Formula; System; Theory; Remark; Result
uncovered (110) face of tantalum; "surface Ta atom (bonded to 10 Ta, and to 2 C and Ru of the adsorbate; 0.1 Å above the adsorbate-free surface's top heavy atom) beside the adsorbed product of the step Ru(dmbd)(CO)3 → Ru(dmbd)(CO)2* + CO* (dmbd = 2,3-dimethylbutadiene), coverage 0.81 per nm²"; r2SCAN ΔSCF on r2SCAN+rVV10 geometries; "its lab check passed, but had no case like this; the product may have lower forms"; "binding energy of the Ta 4f7/2 photoemission line (zero at the Fermi level, calibrated using one measured line) 22.33 eV; Ta 4f7/2 BE shift from the substrate signal 0.76 eV; Ta 4f7/2 initial-state shift vs. the substrate line 0.60 eV; Ta 4f7/2 final-state shift vs. the substrate line 0.16 eV"
clean, distorted cubic TaN(100) surface; "surface Ta atom (bonded to 5 N, and to O of the adsorbate; 0.6 Å below the adsorbate-free surface's top heavy atom; one of 2 alike) beside intact adsorbed acetic acid, coverage 0.65 per nm²"; RPBE ΔSCF on r2SCAN+rVV10 geometries; "its lab check passed, but had no case like this; the thin slab distorts; the surface is metastable, as it has a lower form; the slab is probably too thin, so it may be 0.4 eV off; its calibration, in a metal, may not carry over; at best metastable, as a reacted form is lower"; binding energy of the Ta 4f7/2 photoemission line (zero at the Fermi level, calibrated using one measured line) 23.81 eV
OH-terminated m-HfO2(-111) (terminal OH: 2.3 nm⁻², bridging OH: 2.3 nm⁻²); "Ta atom (in C10H31N5Ta; bonded to 5 N, and to O of the surface) of reacted Ta(NMe2)5 (turned into C10H31N5Ta (with H from the slab, on Hf and O)), coverage 0.76 per nm²"; r2SCAN ΔSCF on r2SCAN+rVV10 geometries; "its lab check passed, but had no case like this; its calibration, in a metal, may not carry over; other products may be lower; less sure for a transition metal in a compound"; Ta 4f7/2 XPS binding energy referred to the vacuum level of the surface before adsorption and calibrated to a single measured peak 29.54 eV
uncovered (111) face of iridium; Ta atom (bonded to 5 N, and to 2 Ir of the surface) of intact adsorbed Ta(NMe2)5, coverage 0.98 per nm²; r2SCAN ΔSCF on r2SCAN+rVV10 geometries; "its lab check passed, but had no case like this; partly dissociated, with a bond stretched by over 18%; its calibration, in a metal, may not carry over; less sure for a transition metal in a compound"; binding energy of the Ta 4f7/2 photoemission line (zero at the Fermi level, calibrated using one measured line) 24.40 eV
bare (110) face of RuAl; Ta atom (bonded to 5 N, and to 2 Al of the surface) of intact adsorbed Ta(NMe2)5, coverage 1.00 per nm²; PBEsol ΔSCF on r2SCAN+rVV10 geometries; "its lab check passed, but had no case like this; its calibration, in a metal, may not carry over; at best metastable, as a reacted form is lower; less sure for a transition metal in a compound"; binding energy of the Ta 4f7/2 photoemission line (zero at the Fermi level, calibrated using one measured line) 24.05 eV
bare (100)-oriented silicon surface with asymmetric dimers in a primitive (2×2) pattern; Ta atom (bonded to 5 Cl, and to Si of the surface) of intact adsorbed TaCl5, coverage 0.85 per nm²; PBEsol ΔSCF on r2SCAN+rVV10 geometries; "its lab check passed, but had no case like this; partly dissociated, with a bond stretched by over 18%; its calibration, in a metal, may not carry over; at best metastable, as a reacted form is lower; less sure, as electrons probably drifted into a level that the hole pulls down; less sure for a transition metal in a compound"; Ta 4f7/2 XPS binding energy referred to the vacuum level of the surface before adsorption and calibrated to a single measured peak 30.17 eV
amorphous InGaZnO4 bearing 6.9 OH groups per square nanometer; "Ta atom (in Cl3HOTa; bonded to O and 3 Cl, and to 2 O of the surface) of the adsorbed product of the step O-TaCl4* + H2O → O-TaCl3(OH)* + HCl (earlier: TaCl5 binds at O-H and loses Cl as HCl), coverage 0.86 per nm²"; HSE06 ΔSCF on r2SCAN+rVV10 geometries; "its lab check passed, but had no case like this; one small patch, and a learned potential made the glass; the surface is metastable, as it has a lower form; its calibration, in a metal, may not carry over; the product may have lower forms; less sure, as electrons probably drifted into a level that the hole pulls down; less sure for a transition metal in a compound"; Ta 4f7/2 XPS binding energy referred to the vacuum level of the surface before adsorption and calibrated to a single measured peak 31.88 eV
dried amorphous SiO2 surface with strained, exposed Si and a free OH density of 1.4 nm⁻²; "Ta atom (in Cl5Ta; bonded to 5 Cl, and to O of the surface) of reacted TaCl5 (inserted into a surface Si-O bond), coverage 0.69 per nm²"; HSE06 ΔSCF on r2SCAN+rVV10 geometries; "its lab check passed, but had no case like this; one small patch, and a learned potential made the glass; the surface is metastable, as it has a lower form; its calibration, in a metal, may not carry over; other products may be lower; less sure for a transition metal in a compound"; Ta 4f7/2 XPS binding energy referred to the vacuum level of the surface before adsorption and calibrated to a single measured peak 32.82 eV
uncovered (0001) face of ruthenium; Ta atom (bonded to 5 F, and to Ru of the surface) of intact adsorbed TaF5, coverage 0.99 per nm²; r2SCAN ΔSCF on r2SCAN+rVV10 geometries; "its lab check passed, but had no case like this; its calibration, in a metal, may not carry over; less sure for a transition metal in a compound"; binding energy of the Ta 4f7/2 photoemission line (zero at the Fermi level, calibrated using one measured line) 25.76 eV
(0001)-oriented α-Al2O3 with its surface hydroxylated to 15.3 bridging OH per nm²; "Ta atom (in C8H24N4Ta; bonded to 4 N, and to O of the surface) of the adsorbed product of the step O-H* + Ta(NMe2)5 → O-Ta(NMe2)4* + HNMe2, coverage 0.73 per nm²"; PBEsol ΔSCF on r2SCAN+rVV10 geometries; "its lab check passed, but had no case like this; its calibration, in a metal, may not carry over; the product may have lower forms; less sure for a transition metal in a compound"; Ta 4f7/2 XPS binding energy referred to the vacuum level of the surface before adsorption and calibrated to a single measured peak 28.45 eV
β-Si3N4(0001) with 6.0 NH2 and 6.0 NH per nm²; Ta atom (bonded to 5 Cl, and to N of the surface) of intact adsorbed TaCl5, coverage 0.67 per nm²; PBEsol ΔSCF on r2SCAN+rVV10 geometries; "its lab check passed, but had no case like this; its calibration, in a metal, may not carry over; a bond of the surface opens; less sure, as electrons probably drifted into a level that the hole pulls down; less sure for a transition metal in a compound"; Ta 4f7/2 XPS binding energy referred to the vacuum level of the surface before adsorption and calibrated to a single measured peak 29.29 eV